Computed values

GdRh2Si2 [I4/mmm] was studied in r²SCAN, where its mean atoms-in-molecules (AIM) charge on Gd equals 1.63 e, its mean atoms-in-molecules (AIM) charge on Rh equals -1.04 e and its mean atoms-in-molecules (AIM) charge on Si equals 0.22 e.